Simulation summary

1. (101)-oriented Ti3MoCo2 surface (space group P4/mmm), 11.4 Å thick film: r2SCAN+rVV10 density of states within about 0.2 eV of the Fermi level 0.980 states/eV per atom
2. Pd2AuSe3 (space group P-3m1), antimony incorporated on the gold sublattice, 1 of 6 replaced: rev-vdW-DF2 (remark: doubtful: it includes the strain energy of another functional's geometry) substitution energy -0.93 eV
3. Sn3Ge7 (space group I-4m2), neutral Ge vacancy (site 4 of 4), 30-atom cell: r2SCAN meta-GGA density of states within about 0.4 eV of the Fermi level 0.185 states/eV per atom
4. (100)-oriented LaRuSn3 surface (space group I4mm), 9.5 Å thick film: HSE06 hybrid DFT (remark: doubtful) density of states within about 0.2 eV of the Fermi level 0.452 states/eV per atom